Task: estimate the HSE06 result for KAg3Se2 (potassium silver selenide) (space group P-3m1).
Answer: total magnetic moment per atom 0.00 μB per atom

Q: What does r²SCAN give for Cu2TiTe3 (space group Imm2)?
A: The total magnetic moment per atom is 0.00 μB per atom.

Q: What does r²SCAN give for A15 Ti3Ir (space group Pm-3n)?
A: The total magnetic moment per atom is 0.09 μB per atom.

Q: What does PBE give for Ca3Be2F10 (calcium beryllium fluoride) (space group P-1)?
A: The total magnetic moment per atom is 0.00 μB per atom.

Task: estimate the r²SCAN result for Rb2LiTlF6 (rubidium lithium thallium fluoride) (space group Fm-3m).
Answer: total magnetic moment per atom 0.00 μB per atom

Task: estimate the PBE result for Y2ReIr3B4 (space group C2).
Answer: total magnetic moment per atom 0.00 μB per atom

Q: What does r²SCAN give for AlB3O6 (space group P1)?
A: The total magnetic moment per atom is 0.00 μB per atom.

Q: What does HSE06 give for EuTiNb2N4 (europium titanium niobium nitride) (space group P-3m1)?
A: The total magnetic moment per atom is 0.88 μB per atom.